DFT results

Compound, System, Theory, Remark, Excess energy over a mechanical mixture of 0.5 perovskite SrTiO3 and 0.5 perovskite SrHfO3 [meV per formula unit]
"SrTiO3/SrHfO3 superlattice (perovskite structure, (111) orientation)", "2/2 cation-layer stacking, stress-free", HSE06 on r2SCAN+rVV10 geometries, not checked against measurements, 82.5